First-principles data

We ran r²SCAN on sample 14 of the contact of amorphous Ti₀.₅₀Si₀.₅₀ on silicon with Si replaced by Sn at plane 3, site 1 (4 Si neighbours) (remark: the film changed) and found that its V_doped − V_undoped is 11.9 Å3, its energy remaining after the dopant is removed is -0.086 eV and its absolute residual ΔV after dopant removal is 4.5 Å3. When sample 14 of the contact of amorphous Ti₀.₅₀Si₀.₅₀ on silicon with Si replaced by Sb at plane 5, site 1 (4 Si neighbours) is calculated with r²SCAN, the V_doped − V_undoped is 9.07 Å3, the energy remaining after the dopant is removed is -0.00015 eV and the absolute residual ΔV after dopant removal is 0.16 Å3. When B for Si in plane 4 (site 4, with 4 Si as neighbours) at a contact of amorphous Ti0.50Si0.50 on Si, sample 14 is calculated with r²SCAN, the V_doped − V_undoped is -10.9 Å3, the energy remaining after the dopant is removed is 6e-05 eV and the absolute residual ΔV after dopant removal is 0.23 Å3. When the B-on-Si substitution with 1 Ti, 1 Ge and 3 Si neighbours at the a-Ti₀.₅₀(Si,Ge)0.50-on-Si₀.₅Ge₀.₅ contact (layer 2, site 2, sample 4) is calculated with r²SCAN, the V_doped − V_undoped is -16.6 Å3, the energy remaining after the dopant is removed is 0.00086 eV and the absolute residual ΔV after dopant removal is 0.50 Å3. We ran r²SCAN on As_i in the a-Ti₀.₅₀(Si,Ge)0.50 layer of a contact to Si₀.₅Ge₀.₅ (site 1, coordination 1 Ti + 3 Ge + 4 Si, sample 14) and found that its V_doped − V_undoped is 16.2 Å3, its energy remaining after the dopant is removed is 0.00 eV and its absolute residual ΔV after dopant removal is 0.076 Å3. When P substituting for Ge in an amorphous Ti₀.₅₀(Si,Ge)0.50 contact film on Si₀.₅Ge₀.₅ (sample 6, site 6, 5 Ti and 2 Si neighbors) is calculated with r²SCAN, the V_doped − V_undoped is -0.659 Å3, the energy remaining after the dopant is removed is 0.0016 eV and the absolute residual ΔV after dopant removal is 0.14 Å3. We ran r²SCAN on phosphorus incorporated in the film on the silicon site surrounded by 1 titanium and 3 silicon atoms (site 1) in sample 4 of silicon contacted with amorphous Ti₀.₅₀Si₀.₅₀ and found that its V_doped − V_undoped is -2.37 Å3, its energy remaining after the dopant is removed is 0.00012 eV and its absolute residual ΔV after dopant removal is 0.022 Å3. When Si₀.₅Ge₀.₅ contacted by amorphous Ti₀.₆₂(Si,Ge)0.38 (sample 1) with C in place of Ge at site 3 of plane 2 (neighboring atoms: 2 Ge, 2 Si) is calculated with r²SCAN, the V_doped − V_undoped is -18.9 Å3, the energy remaining after the dopant is removed is 0.49 eV and the absolute residual ΔV after dopant removal is 1.6 Å3.